LDA run on NbIr₈ (space group I4/mmm), (100) face, 8.2 Å thick layer (remark: doubtful: it includes the strain energy of another functional's geometry) finished: surface formation energy = 4.03 J/m2
PBEsol run on K4ZnSb2 (space group R-3m), Ag substituting for Zn, 1 in 4 finished: total spin magnetic moment of the cell = 1 μB, maximum spin magnetic moment on a single atom = 0.128 μB
HSE06@PBE run on Cd₃SSeTe (space group Imm2), (100) face, 8.7 Å thick layer finished: computed minimum direct band gap = 1.883 eV
HISS run on Pu₂RuOsB₈ (space group Amm2) (remark: not the ground state) finished: computed band gap E_g = 0.00 eV